Simulation summary

- bcc W, Σ3 (112)[1-10] symmetric tilt GB, normal tension at 0 K, lateral dimensions held fixed, 20-site periodic bicrystal, 2.7 Å narrowest, boundaries 13 Å apart, 450 eV basis cutoff, strain taken against the clean bicrystal's length: DFT (r2SCAN) (remark: not fully relaxed) distance from the center of the largest void to the nearest nucleus at 27% strain 3.3 Å, maximum relative lateral slip of neighbor atoms at 27% strain 1.0 Å
- substitutional Cl at the Σ5(210)[001] symmetric tilt grain boundary in fcc Cu, coverage of 1 Cl per 0.14 nm² of grain boundary, loaded in tension perpendicular to the boundary at 0 K without Poisson contraction, 30-site bicrystal supercell with a smallest lateral dimension of 3.6 Å and boundaries separated by 12 Å, strain referenced to the pristine bicrystal's length: DFT (r2SCAN) (remark: not fully relaxed) distance from the center of the largest void to the nearest nucleus at 27% strain 2.9 Å, maximum relative lateral slip of neighbor atoms at 27% strain 2.1 Å
- the Σ3 (111)[1-10] symmetric tilt grain boundary in fluorite NiSi2, pulled along its normal at 0 K with the lateral lattice held, 30-site bicrystal 3.8 Å across at its narrowest with boundaries 16 Å apart, 450 eV cutoff, strain counted from the clean bicrystal's length: DFT (r2SCAN) (remark: not fully relaxed) distance from the center of the largest void to the nearest nucleus at 12% strain 2.9 Å, maximum relative lateral slip of neighbor atoms at 12% strain 0.2 Å